Relaxed structures from a DFT study of Si2Cl6 adsorbed on Si-terminated Mo3Si(110) precovered with 8.9 Si per nm²

They can include metastable forms and reference structures, such as a clean host or a free molecule. Learned potentials proposed many of the starting structures, and made any amorphous part.

A slab (Cl6Mo48Si38), relaxed in rev-vdW-DF2 with the first 32 atoms held:
92
Lattice="11.9807 0 0 -3.9936 11.2955 0 0 0 27.5" pbc="T T F"
Si 5.99 0 6
Si 9.984 1.412 6
Si 1.997 2.824 6
Si 5.99 4.236 6
Si -1.997 5.648 6
Si 1.997 7.06 6
Si 5.99 8.472 6
Si -1.997 9.884 6
Mo 0.499 0.706 6.865
Mo 3.494 0.706 6.865
Mo -0.499 3.53 6.865
Mo 8.486 3.53 6.865
Mo 4.493 6.354 6.865
Mo 7.488 6.354 6.865
Mo 0.499 9.178 6.865
Mo 3.494 9.178 6.865
Mo 7.987 0.706 7.729
Mo 5.99 2.118 7.729
Mo 3.994 3.53 7.729
Mo 1.997 4.942 7.729
Mo 0 6.354 7.729
Mo -1.997 7.766 7.729
Mo 7.987 9.178 7.729
Mo 5.99 10.589 7.729
Mo 1.498 2.118 8.594
Mo 10.483 2.118 8.594
Mo 6.489 4.942 8.594
Mo 9.485 4.942 8.594
Mo 2.496 7.766 8.594
Mo 5.491 7.766 8.594
Mo -1.498 10.589 8.594
Mo 1.498 10.589 8.594
Si 0.006 0 9.441
Si 3.998 1.403 9.439
Si 3.988 5.656 9.439
Si 7.983 7.061 9.439
Si 0.002 8.48 9.432
Si 3.992 9.876 9.43
Si 7.997 2.825 9.456
Si -0.01 4.234 9.457
Mo 9.459 0.661 10.315
Mo 6.532 0.75 10.316
Mo 5.467 3.475 10.288
Mo 2.519 3.584 10.291
Mo 1.454 6.309 10.317
Mo -1.471 6.399 10.317
Mo -2.535 9.137 10.316
Mo 6.529 9.219 10.316
Mo 2.017 0.735 11.129
Mo 0.001 2.111 11.143
Mo 7.986 4.948 11.139
Mo 5.971 6.325 11.123
Mo 3.994 7.753 11.143
Mo -0.001 10.602 11.147
Mo 9.984 3.529 11.178
Mo 1.997 9.177 11.164
Mo 4.478 2.047 12.069
Mo 7.622 2.177 12.134
Mo 0.363 4.883 12.138
Mo 3.509 5.012 12.072
Mo 8.419 7.644 12.11
Mo -0.431 7.91 12.078
Mo 4.423 10.446 12.073
Mo 7.554 10.713 12.111
Si 2.085 2.951 12.742
Si 5.904 4.111 12.733
Si 6.073 0.125 12.775
Si 9.963 1.328 12.787
Si -1.983 5.729 12.785
Si 1.913 6.935 12.775
Si 6.079 8.555 12.772
Si -2.088 9.801 12.774
Si 3.322 0.443 13.648
Si 0.872 0.951 13.634
Si 7.115 6.109 13.629
Si 4.67 6.616 13.642
Si 3.25 8.813 13.646
Si -0.491 3.071 13.68
Si 8.464 3.989 13.684
Si 0.75 9.54 13.653
Si 8.047 0.678 14.293
Si -0.075 6.367 14.291
Si -2.088 7.801 14.294
Si 6.076 10.548 14.292
Cl 5.593 2.978 16.176
Cl 1.911 3.607 16.572
Cl 2.774 6.827 16.888
Cl 6.446 5.972 17.404
Si 5.26 4.323 17.688
Si 2.983 4.953 17.69
Cl 5.738 3.445 19.474
Cl 2.263 4.966 19.605

A slab (Cl6Mo48Si38), relaxed in rev-vdW-DF2 with the first 32 atoms held:
92
Lattice="11.9807 0 0 -3.9936 11.2955 0 0 0 27.5" pbc="T T F"
Si 5.99 0 6
Si 9.984 1.412 6
Si 1.997 2.824 6
Si 5.99 4.236 6
Si -1.997 5.648 6
Si 1.997 7.06 6
Si 5.99 8.472 6
Si -1.997 9.884 6
Mo 0.499 0.706 6.865
Mo 3.494 0.706 6.865
Mo -0.499 3.53 6.865
Mo 8.486 3.53 6.865
Mo 4.493 6.354 6.865
Mo 7.488 6.354 6.865
Mo 0.499 9.178 6.865
Mo 3.494 9.178 6.865
Mo 7.987 0.706 7.729
Mo 5.99 2.118 7.729
Mo 3.994 3.53 7.729
Mo 1.997 4.942 7.729
Mo 0 6.354 7.729
Mo -1.997 7.766 7.729
Mo 7.987 9.178 7.729
Mo 5.99 10.589 7.729
Mo 1.498 2.118 8.594
Mo 10.483 2.118 8.594
Mo 6.489 4.942 8.594
Mo 9.485 4.942 8.594
Mo 2.496 7.766 8.594
Mo 5.491 7.766 8.594
Mo -1.498 10.589 8.594
Mo 1.498 10.589 8.594
Si 3.999 1.404 9.438
Si 3.989 5.657 9.439
Si 7.982 7.06 9.441
Si 0.002 8.479 9.432
Si 3.992 9.876 9.432
Si -3.989 11.294 9.439
Si 7.998 2.825 9.457
Si -0.011 4.235 9.456
Mo 9.459 0.661 10.317
Mo 6.534 0.751 10.316
Mo 5.469 3.476 10.29
Mo 2.519 3.586 10.287
Mo 1.455 6.309 10.316
Mo -1.472 6.398 10.318
Mo -2.536 9.136 10.317
Mo 6.529 9.218 10.316
Mo 2.016 0.734 11.121
Mo 0.001 2.112 11.137
Mo 7.987 4.948 11.144
Mo 5.97 6.324 11.128
Mo 3.994 7.753 11.147
Mo -0.001 10.601 11.14
Mo 9.984 3.53 11.179
Mo 1.997 9.178 11.165
Mo 4.478 2.047 12.066
Mo 7.623 2.176 12.139
Mo 0.365 4.882 12.136
Mo 3.51 5.011 12.069
Mo 8.421 7.641 12.112
Mo -0.43 7.908 12.077
Mo 4.423 10.446 12.078
Mo 7.554 10.713 12.112
Si 2.085 2.949 12.732
Si 5.902 4.109 12.74
Si 6.072 0.126 12.774
Si 9.967 1.332 12.789
Si -1.977 5.728 12.791
Si 1.914 6.932 12.775
Si 6.081 8.555 12.772
Si -2.087 9.798 12.774
Si 3.316 0.439 13.631
Si 0.875 0.949 13.623
Si 7.109 6.114 13.636
Si 4.662 6.615 13.649
Si 0.753 9.54 13.646
Si -0.472 3.064 13.684
Si 8.461 3.994 13.686
Si 3.249 8.811 13.654
Si 8.053 0.677 14.294
Si -0.059 6.379 14.297
Si -2.087 7.801 14.295
Si 6.083 10.55 14.292
Cl 5.337 2.411 16.293
Cl 2.344 3.916 16.281
Cl 0.703 0.605 17.193
Cl -0.292 10.424 17.239
Si 3.633 2.758 17.381
Si 2.604 0.701 17.962
Cl 4.133 3.776 19.085
Cl 2.493 0.553 20

A slab (Cl6Mo48Si38), relaxed in rev-vdW-DF2 with the first 32 atoms held:
92
Lattice="11.9807 0 0 -3.9936 11.2955 0 0 0 27.5" pbc="T T F"
Si 5.99 0 6
Si 9.984 1.412 6
Si 1.997 2.824 6
Si 5.99 4.236 6
Si -1.997 5.648 6
Si 1.997 7.06 6
Si 5.99 8.472 6
Si -1.997 9.884 6
Mo 0.499 0.706 6.865
Mo 3.494 0.706 6.865
Mo -0.499 3.53 6.865
Mo 8.486 3.53 6.865
Mo 4.493 6.354 6.865
Mo 7.488 6.354 6.865
Mo 0.499 9.178 6.865
Mo 3.494 9.178 6.865
Mo 7.987 0.706 7.729
Mo 5.99 2.118 7.729
Mo 3.994 3.53 7.729
Mo 1.997 4.942 7.729
Mo 0 6.354 7.729
Mo -1.997 7.766 7.729
Mo 7.987 9.178 7.729
Mo 5.99 10.589 7.729
Mo 1.498 2.118 8.594
Mo 10.483 2.118 8.594
Mo 6.489 4.942 8.594
Mo 9.485 4.942 8.594
Mo 2.496 7.766 8.594
Mo 5.491 7.766 8.594
Mo -1.498 10.589 8.594
Mo 1.498 10.589 8.594
Si 0.005 -0.001 9.441
Si 3.998 1.403 9.439
Si 3.988 5.656 9.437
Si 7.983 7.061 9.44
Si 0.002 8.48 9.431
Si 3.992 9.877 9.431
Si 7.998 2.825 9.456
Si -0.01 4.234 9.457
Mo 9.459 0.661 10.317
Mo 6.532 0.751 10.316
Mo 5.468 3.474 10.288
Mo 2.519 3.584 10.289
Mo 1.454 6.309 10.316
Mo -1.471 6.399 10.317
Mo -2.534 9.137 10.316
Mo 6.529 9.219 10.318
Mo 2.017 0.734 11.128
Mo 0 2.111 11.144
Mo 7.986 4.947 11.138
Mo 5.971 6.325 11.12
Mo 3.995 7.754 11.141
Mo 0 10.602 11.148
Mo 9.984 3.53 11.179
Mo 1.997 9.177 11.164
Mo 4.477 2.049 12.07
Mo 7.622 2.177 12.137
Mo 0.366 4.884 12.138
Mo 3.509 5.011 12.066
Mo 8.42 7.643 12.111
Mo -0.429 7.91 12.078
Mo 4.424 10.446 12.076
Mo 7.554 10.713 12.113
Si 2.084 2.948 12.738
Si 5.902 4.11 12.735
Si 6.073 0.127 12.775
Si 9.964 1.329 12.791
Si -1.977 5.73 12.787
Si 1.917 6.933 12.774
Si 6.08 8.554 12.776
Si -2.087 9.801 12.774
Si 3.325 0.445 13.649
Si 0.874 0.949 13.637
Si 7.119 6.102 13.619
Si 4.671 6.621 13.63
Si 3.239 8.817 13.645
Si -0.482 3.07 13.684
Si 8.47 3.991 13.682
Si 0.748 9.543 13.654
Si 8.047 0.681 14.297
Si -0.063 6.382 14.294
Si -2.088 7.805 14.293
Si 6.077 10.55 14.296
Cl 2.637 4.442 16.202
Cl 5.761 3.247 16.358
Cl 6.932 6.824 17.106
Cl 3.762 7.87 17.303
Si 4.315 4.292 17.372
Si 5.098 6.455 17.947
Cl 3.837 3.264 19.077
Cl 5.282 6.582 19.982

A slab (Cl6Mo48Si38), relaxed in rev-vdW-DF2 with the first 32 atoms held:
92
Lattice="11.9807 0 0 -3.9936 11.2955 0 0 0 27.5" pbc="T T F"
Si 5.99 0 6
Si 9.984 1.412 6
Si 1.997 2.824 6
Si 5.99 4.236 6
Si -1.997 5.648 6
Si 1.997 7.06 6
Si 5.99 8.472 6
Si -1.997 9.884 6
Mo 0.499 0.706 6.865
Mo 3.494 0.706 6.865
Mo -0.499 3.53 6.865
Mo 8.486 3.53 6.865
Mo 4.493 6.354 6.865
Mo 7.488 6.354 6.865
Mo 0.499 9.178 6.865
Mo 3.494 9.178 6.865
Mo 7.987 0.706 7.729
Mo 5.99 2.118 7.729
Mo 3.994 3.53 7.729
Mo 1.997 4.942 7.729
Mo 0 6.354 7.729
Mo -1.997 7.766 7.729
Mo 7.987 9.178 7.729
Mo 5.99 10.589 7.729
Mo 1.498 2.118 8.594
Mo 10.483 2.118 8.594
Mo 6.489 4.942 8.594
Mo 9.485 4.942 8.594
Mo 2.496 7.766 8.594
Mo 5.491 7.766 8.594
Mo -1.498 10.589 8.594
Mo 1.498 10.589 8.594
Si 0.005 -0.001 9.441
Si 3.998 1.403 9.439
Si 3.988 5.656 9.438
Si 7.983 7.061 9.439
Si 0.002 8.48 9.431
Si 3.992 9.877 9.432
Si 7.998 2.824 9.456
Si -0.01 4.234 9.457
Mo 9.459 0.662 10.318
Mo 6.532 0.751 10.316
Mo 5.468 3.474 10.288
Mo 2.519 3.584 10.29
Mo 1.453 6.309 10.316
Mo -1.471 6.399 10.317
Mo -2.535 9.137 10.316
Mo 6.529 9.219 10.317
Mo 2.017 0.735 11.129
Mo 0 2.111 11.145
Mo 7.986 4.947 11.137
Mo 5.971 6.325 11.12
Mo 3.995 7.754 11.14
Mo 0 10.602 11.148
Mo 9.984 3.53 11.179
Mo 1.997 9.177 11.165
Mo 4.477 2.049 12.07
Mo 7.623 2.178 12.137
Mo 0.365 4.883 12.138
Mo 3.51 5.012 12.066
Mo 8.42 7.643 12.111
Mo -0.429 7.91 12.077
Mo 4.423 10.447 12.077
Mo 7.554 10.713 12.112
Si 2.085 2.95 12.74
Si 5.902 4.111 12.734
Si 6.073 0.127 12.775
Si 9.964 1.331 12.792
Si -1.978 5.729 12.788
Si 1.917 6.933 12.774
Si 6.081 8.556 12.776
Si -2.087 9.801 12.772
Si 3.326 0.444 13.649
Si 0.877 0.946 13.636
Si 7.115 6.107 13.619
Si 4.671 6.621 13.63
Si 3.239 8.817 13.645
Si -0.476 3.067 13.685
Si 8.463 3.995 13.683
Si 0.745 9.544 13.654
Si 8.046 0.682 14.297
Si -0.064 6.381 14.293
Si -2.087 7.805 14.292
Si 6.079 10.554 14.296
Cl 5.719 3.254 16.344
Cl 2.674 4.645 16.276
Cl 7.176 6.715 17.105
Cl 4.097 8.008 17.265
Si 4.374 4.393 17.395
Si 5.313 6.503 17.94
Cl 3.884 3.405 19.12
Cl 5.494 6.654 19.973

A slab (Cl6Mo48Si38), relaxed in rev-vdW-DF2 with the first 32 atoms held:
92
Lattice="11.9807 0 0 -3.9936 11.2955 0 0 0 27.5" pbc="T T F"
Si 5.99 0 6
Si 9.984 1.412 6
Si 1.997 2.824 6
Si 5.99 4.236 6
Si -1.997 5.648 6
Si 1.997 7.06 6
Si 5.99 8.472 6
Si -1.997 9.884 6
Mo 0.499 0.706 6.865
Mo 3.494 0.706 6.865
Mo -0.499 3.53 6.865
Mo 8.486 3.53 6.865
Mo 4.493 6.354 6.865
Mo 7.488 6.354 6.865
Mo 0.499 9.178 6.865
Mo 3.494 9.178 6.865
Mo 7.987 0.706 7.729
Mo 5.99 2.118 7.729
Mo 3.994 3.53 7.729
Mo 1.997 4.942 7.729
Mo 0 6.354 7.729
Mo -1.997 7.766 7.729
Mo 7.987 9.178 7.729
Mo 5.99 10.589 7.729
Mo 1.498 2.118 8.594
Mo 10.483 2.118 8.594
Mo 6.489 4.942 8.594
Mo 9.485 4.942 8.594
Mo 2.496 7.766 8.594
Mo 5.491 7.766 8.594
Mo -1.498 10.589 8.594
Mo 1.498 10.589 8.594
Si 0.005 -0.001 9.441
Si 3.998 1.403 9.439
Si 3.988 5.656 9.438
Si 7.983 7.061 9.439
Si 0.002 8.48 9.432
Si 3.992 9.877 9.431
Si 7.998 2.824 9.456
Si -0.01 4.234 9.457
Mo 9.459 0.661 10.317
Mo 6.532 0.751 10.316
Mo 5.468 3.474 10.288
Mo 2.519 3.584 10.289
Mo 1.453 6.309 10.316
Mo -1.472 6.399 10.317
Mo -2.535 9.137 10.316
Mo 6.529 9.219 10.317
Mo 2.017 0.735 11.128
Mo 0.001 2.111 11.144
Mo 7.986 4.947 11.137
Mo 5.971 6.325 11.12
Mo 3.995 7.754 11.141
Mo 0 10.602 11.148
Mo 9.984 3.53 11.179
Mo 1.997 9.177 11.165
Mo 4.477 2.048 12.07
Mo 7.623 2.177 12.137
Mo 0.365 4.883 12.138
Mo 3.51 5.012 12.066
Mo 8.42 7.643 12.111
Mo -0.429 7.91 12.078
Mo 4.424 10.447 12.077
Mo 7.554 10.713 12.112
Si 2.085 2.949 12.739
Si 5.902 4.11 12.734
Si 6.073 0.127 12.775
Si 9.964 1.331 12.791
Si -1.978 5.728 12.788
Si 1.917 6.933 12.774
Si 6.08 8.556 12.775
Si -2.087 9.8 12.773
Si 3.325 0.444 13.649
Si 0.876 0.947 13.636
Si 7.114 6.107 13.62
Si 4.671 6.621 13.631
Si 3.24 8.816 13.646
Si -0.477 3.067 13.685
Si 8.462 3.994 13.684
Si 0.746 9.544 13.654
Si 8.047 0.681 14.296
Si -0.063 6.381 14.294
Si -2.088 7.804 14.292
Si 6.079 10.553 14.296
Cl 2.667 4.539 16.247
Cl 5.708 3.138 16.316
Cl 7.17 6.57 17.148
Cl 4.097 7.877 17.287
Si 4.356 4.261 17.376
Si 5.297 6.358 17.96
Cl 3.849 3.243 19.078
Cl 5.454 6.482 19.997
